Simulation summary

compound, symmetry, method, remark, result
Ac4TiO4Se4, C2/m, r2SCAN shifted to the HSE06 gap, -, refractive index at 589 nm at 5° to the c axis 2.36; RI at 589 nm (almost normal to the bc plane) 2.45; refractive index along the b axis at 589 nm 3.09
Sm2GaSbO7, Imma, r²SCAN, 4f levels left out, E_hull 5 meV atom⁻¹; D_calc 7.28 g/cm^3; DFT+SOC formation energy -2.765 eV/atom
CePd6Bi, P4/mmm, r²SCAN, -, cerium 5d occupation number per atom 2.4; E_F-referenced center of mass of the occupied Ce 5d partial DOS -3.52 eV; cerium 4f occupation number per atom 1.0; E_F-referenced center of mass of the occupied Ce 4f partial DOS -1.80 eV; palladium 4d occupation number per atom 9.3; E_F-referenced center of mass of the occupied Pd 4d partial DOS -3.13 eV
Ba2Pd3ZnGe4, P-4m2, r²SCAN, -, Ba-5d N(E_F) per eV per Ba atom 0.49; Pd-4d N(E_F) per eV per Pd atom 0.29; Zn-3d N(E_F) per eV per Zn atom 0.016; Ge-4s N(E_F) per eV per Ge atom 0.050; Ge-4p N(E_F) per eV per Ge atom 0.62
ScPu2Cl6, C2/m, r2SCAN+rVV10, -, saturation magnetization 0.65 T; degree of spin polarisation at the Fermi energy 100 %
Li2AgTcF8, Cmmm, r²SCAN, -, density of states effective mass for electrons 6.9 m_e; effective density of states in the conduction band at room temperature 4.5e+20 cm⁻³; ΔE to next CB (same spin) 1.71 eV; effective mass of a hole (m*_h) 29 m_e; hole density-of-states effective mass 22 m_e; effective DOS N_v (T = 300 K) 2.6e+21 cm⁻³
C22H30FeO4, P-1, r2SCAN+rVV10 shifted to the HSE06 gap, -, static refractive index n(0) 1.64; high-frequency dielectric constant 2.70; index of refraction at 589 nm 1.66; long-wavelength Δn 0.075; birefringence (λ = 589 nm) 0.085; Abbe's number 50
YIrAs, P-62m, r²SCAN, -, minimum Ir–As interatomic distance 2.61 angstrom; minimum Y–As interatomic distance 2.83 angstrom
YSc5Au6, Immm, r²SCAN, -, resistivity–mean free path product along the worst axis 12.6 ×10⁻¹⁶ Ω m²
Ba4BiP2, I-42d, r2SCAN+rVV10, elastically unstable, elastic tensor component C11 53.2 GPa; elastic tensor component C12 18.2 GPa; elastic tensor component C13 19.1 GPa; elastic tensor component C33 67.9 GPa; elastic tensor component C44 9.5 GPa; elastic tensor component C66 -0.5 GPa
K2RhH2F8, P2_1/c, r²SCAN, -, heat of formation -2.23 eV/atom
Y4Rh2Zn5, P2/m, r²SCAN, -, volume-specific absorption cross-section σ_abs/V of a small sphere in H₂O (400–700 nm) 23 μm²/μm³; volume-specific absorption cross-section σ_abs/V of a small sphere in H₂O (700–1350 nm) 5.0 μm²/μm³
Sc2Zr2N3, C2/m, r²SCAN, -, resistivity–mean free path product along the worst axis 23.3 ×10⁻¹⁶ Ω m²
V3Rh2Pt3, Immm, r²SCAN, -, magnetic moment per atom 0.00 μ_B/atom
Tl3GdBr6, C2, r2SCAN+rVV10 shifted to the HSE06 gap, -, static refractive index n(0) 1.94; high-frequency dielectric constant 3.77; index of refraction at 589 nm 2.00; long-wavelength Δn 0.071; birefringence (λ = 589 nm) 0.081; Abbe's number 23
MgAl6O10, Cm, r2SCAN shifted to the HSE06 gap, -, "absorption threshold for vertical transitions at α = 1 μm⁻¹ 6.35 eV; calculated energy difference ΔE (absorption onset minus band gap) 2.50 eV; absorption threshold for vertical transitions at α = 10 μm⁻¹ 7.85 eV; linear absorption coefficient (direct transitions, 589 nm) 0.00 per μm; ideal solar cell efficiency for a 0.5 μm thick absorber with direct absorption only 0.0 %"
BaScSe2F, P4/mmm, r²SCAN, -, hole effective mass m_h* in the (001) plane 0.34 m_e; effective mass of holes in the c direction 1.9 m_e
LaCu5P3, Cmcm, r²SCAN, -, imaginary part of the interband dielectric function at 3 eV 15; imaginary part of the interband dielectric function at 5 eV 8.2
Sn2(PO4)2(SO4), Cc, r²SCAN, -, effective electron mass in the b direction 0.50 m_e; electron effective mass along a direction 8° from [001] 0.55 m_e; electron mass in a direction 8° away from the perpendicular to the b–c plane 0.66 m_e
Fe6Pd5Au, Immm, r²SCAN, -, magnetic moment per atom 1.72 μ_B/atom
C34H32N2S2, P-1, r2SCAN with spin–orbit coupling, -, band gap E_g including spin-orbit coupling (r2SCAN) 1.93 eV
α-Tl4CrI6, -, HSE, -, "calculated smallest direct band-gap energy E_g,dir 2.04 eV; calculated electronic band gap E_g with SOC included 1.95 eV"
PdS2, Pnnm, r²SCAN, -, Pd-4d N(E_F) per eV per Pd atom 0.60; S-3p N(E_F) per eV per S atom 0.36
Mg8Rh4B, Fd-3m, r²SCAN, -, heat of formation -0.44 eV/atom
Mg2(BO3)F, R-3c, r²SCAN, -, E_hull 103 meV atom⁻¹; atomisation energy per atom 5.72 eV/atom; D_calc 1.90 g/cm^3
Pd3Sn2Ge, P2_1/m, r²SCAN, -, N(E_F) 0.32 per eV per atom
Cs2GaTiCl6, Immm, r2SCAN+U+rVV10, -, minimum Ti–Cl interatomic distance 2.43 angstrom; minimum Ga–Cl interatomic distance 2.83 angstrom; minimum Cs–Cl interatomic distance 3.71 angstrom
Ti2VGa, P4_2/mmc, r²SCAN, -, "Drude plasma frequency 2.74 eV; √⟨v_F²⟩ 2.04 ×10⁵ m/s; figure of merit ρ_0λ 15.0 ×10⁻¹⁶ Ω m²; minimum plasma energy ħω_p 1.73 eV; ω_p,max 3.13 eV; product of resistivity and electron mean free path along the most favourable axis 11.8 ×10⁻¹⁶ Ω m²"
CaAu10Al2, Fmmm, r²SCAN, -, average QTAIM atomic volume of Ca 13.8 Å³; average QTAIM atomic volume of Au 21.9 Å³; average QTAIM atomic volume of Al 5.5 Å³
Rb4K2In2O5, C2/m, r²SCAN, -, electron band mass 0.56 m_e
NiSc7I12, R-3, r2SCAN+rVV10, -, magnetic moment per atom 0.00 μ_B/atom
LaMg2Au2Zn2, R-3m, r²SCAN, -, heat of formation -0.53 eV/atom